Computed values

## Ti3ReS5Se3 (P3m1), using the Mo3ReS5Se3 cell parameters
DFT-HSE06 results
magnetization M: 0.06 μB per atom

## MnPd (P63/mmc)
DFT-PBEsol results
remark: not the ground state
magnetization M: 2.12 μB per atom